MnSb3(PO4)4 in Pm by r2SCAN+U -> site moments (Mn) 3.62 μB
Na3PO3Se in R3c by r2SCAN -> electrons per atom (filled shells, P 3p) 1.5, band centre from the valence band top (filled shells, P 3p) -5.60 eV, electrons per atom (filled shells, O 2p) 5.1, band centre from the valence band top (filled shells, O 2p) -3.06 eV, electrons per atom (filled shells, Se 4p) 4.9, band centre from the valence band top (filled shells, Se 4p) -0.70 eV